Computed values

diffusion of the interstitial C along the coincidence interface of NiAl(110) with N-terminated wurtzite AlN(000-1), periodic interface cell with 8:11 surface cells, 12.4° between the lattices, AlN strain 3.7% × -2.7% by DFT-r2SCAN (remark: this method missed its lab check; an idealized interface; some host atoms leave their sites in the lowest form) -> segregation energy from the same defect in bulk NiAl (negative if bound) -1.94 eV